According to vdW-DF, Ga2Sc3N5 in I4/mmm (+3% isotropic strain within the (100) plane) has a calculated smallest direct gap of 0.251 eV.